Simulation summary

compound & symmetry & case & theory & remark & electron effective mass m* [m0] & experimental value \\
\hline
TeAsI & P3m1, #156 & - & TASK & - & 1.01 & - \\
wurtzite ZnSe & P63mc & +1.5% uniaxial strain along [11-20] & SOGGA11 & - & 0.14 & unstrained ZnSe (cubic, F-43m): electron mass = 0.17 m_e \\
InSeBr & P3m1 & - & DFT (LDA) & - & 0.15 & - \\
Cs$_{3}$TaSe$_{4}$ & I$\bar{4}$2m, #121 & - & DFT (PBEsol) & - & 0.86 & - \\
InLiO$_{2}$ & P6$_{3}$/mmc, #194 & - & AM05 & - & 0.32 & - \\
C6N4 & P21/c & +1.6% biaxial strain in the (010) plane, other dimensions held & r²SCAN+D3(BJ) & - & 1.49 & - \\
NO$_{2}$ & P$\bar{1}$, #2 & at 6 gigapascals & AK13 & doubtful & 3.36 & - \\
C$_{12}$H$_{12}$P$_{2}$S$_{2}$ & P$\bar{1}$, #2 & at 3 gigapascals & rVV10 & - & 1.21 & - \\
AgCuIn$_{2}$S$_{4}$ & I$\bar{4}$2m, #121 & - & N12 & - & 0.09 & - \\
ordered WS$_{0.75}$Se$_{1.25}$ & Pm, #6 & -1.6% biaxial strain parallel to (001) & MS2 & doubtful & 0.47 & - \\
MoS$_{3}$ & P6$_{3}$, #173 & - & DFT (PBEsol) & doubtful: the gap is so narrow that the bands may be inverted & 0.45 & - \\
monoclinic CBr4 & C2/c & at 4 GPa & rVV10 & - & 1.64 & - \\